Computed values

Iron incorporated on the titanium sublattice (Fe_{Ti}) in HfInNTi in P3̄m1, #164 (1/8 substitution) was studied in DFT (r2SCAN), where its lattice constant a equals 3.167 Å, its lattice constant c equals 14.33 Å, its mean distance from the doped site to its 3 nearest neighbours equals 2.162 Å and its change in volume per atom equals -0.209 %.
A neutral nickel-on-selenium antisite (Ni_{Se}) (next to 4 Co) in Co₅NiSe₈ in I4̄m2, #119 (28-site supercell) was studied in DFT (r2SCAN) (remark: doubtful), where its density of states within about 0.4 eV of the Fermi level equals 0.569 states/eV per atom, its spin polarisation near the Fermi level equals 6.60 % and its largest spin moment on one atom equals 1.972 μB.
the FeHfMnSi₂(100) surface in I4̄m2, #119 (d_slab = 3.7 Å) was studied in HLE17 (remark: doubtful), where its work function equals 5.07 eV.
Within DFT (r2SCAN), a neutral cesium vacancy (V_{Cs}) (site 2 of 3) in Cs₃RbTe₂ in P4̄m2, #115 (24-site supercell) is found to have a mean outward shift of the defect site's first shell of neighbours of 0.125 Å and a largest shift of a host atom of 0.181 Å.
Within r2SCAN-L, the Cd₂MgS₃(100) surface in Cmc2₁, #36 (d_slab = 18.4 Å) is found to have a computed smallest direct gap of 2.338 eV.
F₃InLi in P1̄, #2 was studied in DFT (PBEsol), where its lattice constant a equals 4.993 Å, its lattice constant b equals 5.385 Å, its lattice constant c equals 6.593 Å, its density equals 3.778 g/cm³, its mean distance to the nearest neighbour equals 1.959 Å and its shortest distance between two atoms equals 1.860 Å.
In₆Pd₄Sr in I4̄2m, #121 was studied in DFT (r2SCAN), where its density of states within about 0.4 eV of the Fermi level equals 0.427 states/eV per atom.
Within hybrid DFT (HSE06), Ba substituting for Rb in Cs4RbCuO2Se in P4/mmm (1 in 4) is found to have a computed widest gap near the Fermi level of 1.599 eV, a net spin moment of the cell of 1 μB and a largest spin moment on one atom of 0.033 μB.
Within DFT (PBEsol), SeZr in P4/nmm, #129 is found to have a density of states within about 0.4 eV of the Fermi level of 0.589 states/eV per atom.
HKO in P2₁/c, #14 was studied in r2SCAN+rVV10, where its computed band gap equals 4.60 eV.
Ga₃InP₄ in Pm3̄m, #221 was studied in hybrid DFT (HSE06), where its volume equals 17.8 Å³/atom.
Li substituting for Al in B2 IrAl in Pm-3m (1 in 16) was studied in PET-OMat-S (machine-learned potential), where its substitution energy equals 0.01 eV.